Calculated properties

scandium iridium telluride (Sc6IrTe2) (P-62m) by BEEF-vdW => electronic density of states near the Fermi level (within about 0.4 eV) 1.067 states/eV per atom
Ga5PAs2Sb2 (I-4m2) by SevenNet-0 (machine-learned potential) => E_f -0.2 eV per atom
titanium ruthenium oxide (TiRuO3) (P2_1/m) by HSE12 => computed largest spacing between adjacent energy levels near the Fermi level 2.429 eV, computed highest occupied to lowest unoccupied eigenvalue gap 2.429 eV
CaCuBi (P63mc), (10-10) surface, 15.9 Å film by DFT-PBEsol => electronic density of states near the Fermi level (within about 0.2 eV) 0.181 states/eV per atom